Simulation summary

trigonal RaAs2O6 [P-31m] was studied in LAK, where its electron effective mass equals 0.38 electron masses.
hexagonal Bi2Si3O9 [P63/m] was studied in DFT-r2SCAN, where its electron effective mass equals 0.85 electron masses.
C7H6ClNO2 [P-1] (at 4.5 GPa) was studied in DFT (LDA), where its electron effective mass equals 4.10 electron masses.
Within HSEsol, cubic LiZrCoSi [F-43m] (in the LiZrIrSi lattice) is found to have an electron effective mass of 1.12 electron masses.
monoclinic BiIn2ScTe6 [Cm] was studied in r2SCAN+D3(BJ), where its electron effective mass equals 0.27 electron masses.
monoclinic La4SnPbO10 [P2/m] (uniaxially strained by +4.5% along [010]) was studied in DFT-PBEsol, where its electron effective mass equals 0.36 electron masses.
Ca3SnF2 [Cmcm] (at 2 GPa) was studied in DFT-r2SCAN (remark: doubtful), where its electron effective mass equals 0.71 electron masses.
orthorhombic AlWN3 [Pmc21] was studied in DFT-PBEsol, where its electron effective mass equals 0.78 electron masses.
tetragonal KLiCrO4 [I-4] ((001) biaxial strain, ε = -1%) was studied in r2SCAN+rVV10, where its electron effective mass equals 4.45 electron masses.
Within BEEF-vdW, tetragonal AlGeTaO6 [P42nm] is found to have an electron effective mass of 0.76 electron masses.
orthorhombic NaSbO3 [Cmcm] (uniaxially strained by +1% along [010]) was studied in optB88-vdW, where its electron effective mass equals 0.46 electron masses.
Within r2SCAN+D3(BJ), Hf3TiS2Se6 [C2/m] is found to have an electron effective mass of 0.54 electron masses.
cubic Y4C3 [I-43d] was studied in mTASK, where its electron effective mass equals 0.26 electron masses.
Within DFT-r2SCAN, orthorhombic V2MoO8 [Cmm2] (uniaxially strained by +1.5% along [100]) (remark: doubtful) is found to have an electron effective mass of 0.93 electron masses.
trigonal MoCl6 [P-31m] (P = 0.5 GPa) was studied in HSE06+D3, where its electron effective mass equals 1.13 electron masses.
monoclinic Ba2LuBiO6 [C2/m] was studied in BEEF-vdW, where its electron effective mass equals 0.37 electron masses.
Pb3Sb2O8 [C2/m] was studied in r2SCAN+rVV10, where its electron effective mass equals 0.42 electron masses.
VF5 [P4/n] was studied in optB88-vdW (remark: doubtful), where its electron effective mass equals 8.75 electron masses.
tetragonal SrAg2S2 [I41/amd] was studied in mBEEF (remark: doubtful: the result may have an error that comes from the set-up or the analysis), where its electron effective mass equals 0.37 electron masses.
Within rev-vdW-DF2, monoclinic In3Al3S2Te4 [Cm] is found to have an electron effective mass of 0.24 electron masses.
Within DFT-r2SCAN, Tl2NbO3F [I4mm] (remark: doubtful) is found to have an electron effective mass of 0.48 electron masses.
Within SCAN, monoclinic AuTlCl4 [C2/m] (in the AuTlBr4 lattice) (remark: doubtful) is found to have an electron effective mass of 1.41 electron masses.
monoclinic C7H8N2O2 [Cc] was studied in rVV10 (remark: doubtful), where its electron effective mass equals 2.50 electron masses.
LiLa2NbO6 [P21/c] (+1% uniaxial strain along [001], other dimensions held) was studied in DFT-PBEsol, where its electron effective mass equals 2.08 electron masses.